r2SCAN-D4/SMD//B3LYP-D4 with no outer waters predicts that the displacement of 3 H2O from [Sn(H2O)5]²⁺(aq) by C6H4O2²⁻(aq) to form [Sn(C6H4O2)(H2O)2](aq) (ligand, in any protonation state: catecholate) (remark: the same calculation in ωB97M-V/SMD missed its lab check; the method's mean absolute error on like measurements is 8.8 log units) has a log K for binding at 25 °C of 38.5.